DFT results

According to DFT-r2SCAN, BaPtPb (P2_13) has a calculated Eg of 0.00 eV.

According to PBE0, NaGaCl3Br (Cm) (-3.6% axial strain along [010] at fixed cross-section) has a calculated Eg of 6.05 eV.

At the PBEsol+DMFT level, CrAl3 (I4/mmm) (+1% axial strain in the [001] direction) (remark: not the ground state) shows a calculated Eg of 0.00 eV.

According to MS-B86bl, Ga2TeS (P63mc) has a calculated Eg of 0.91 eV.